Simulation summary

Q: What does r²SCAN give for ErAu3 (space group Pmmn) (remark: 4f levels left out)?
A: The computed band gap is 0.00 eV.